Computed values

Q: What does DD-RSH-CAM with spin-orbit coupling give for Mg2HgSeS2 [Cmc21]?
A: The theoretical band gap is 3.4 eV.

Q: What does DFT-r2SCAN give for KBaGa [P-3m1]?
A: The theoretical band gap is 0.0 eV.